First-principles data

We ran r²SCAN+rVV10 on a Pca2_1 Hf0.5Zr0.5O2 (100) slab in vacuum (4 cation layers) (polar axis c, Hf and Zr in alternate planes, with 2 × (O replaced by 2 F) on each face per 26 Å² cell) (remark: not checked against measurements) and found that its polar displacement at the film center normalized to the bulk value (along the bulk polar direction) is 101 %, its abs. IP polar displacement, cations vs. anions, film center is 0.291 Å and its surface-normal component of the polar displacement at mid-thickness (cations vs. anions, toward the positive face) is 0.006 Å. When a Pca2_1 ZrO2 (010) slab in vacuum (6 cation layers) (polar axis c, with 2 × (O replaced by NH) on each face per 27 Å² cell) is calculated with r²SCAN+rVV10 (remark: not checked against measurements), the polar displacement at the film center normalized to the bulk value (along the bulk polar direction) is 118 %, the abs. IP polar displacement, cations vs. anions, film center is 0.340 Å and the magnitude of the out-of-plane cation–anion polar displacement at the film center is 0.000 Å. When a Pca2_1 HfO2 (011) slab in vacuum (8 cation layers) (polar axis c, with 1 × (F⁻ added on the positive face and O replaced by F on the negative face) per 37 Å² cell) is calculated with r²SCAN+rVV10 (remark: not checked against measurements), the polar displacement at the film center normalized to the bulk value (along the bulk polar direction) is 106 %, the abs. IP polar displacement, cations vs. anions, film center is 0.213 Å and the surface-normal component of the polar displacement at mid-thickness (cations vs. anions, toward the positive face) is 0.218 Å. When a substrate-free film of 10 cation layers cut parallel to (0001) from a wurtzite-type AlN crystal (P63mc) (bare) is calculated with r²SCAN+rVV10 (remark: not checked against measurements), the polar displacement at the film center normalized to the bulk value (along the bulk polar direction) is 92 %, the abs. IP polar displacement, cations vs. anions, film center is 0.000 Å and the surface-normal component of the polar displacement at mid-thickness (cations vs. anions, toward the positive face) is 0.541 Å.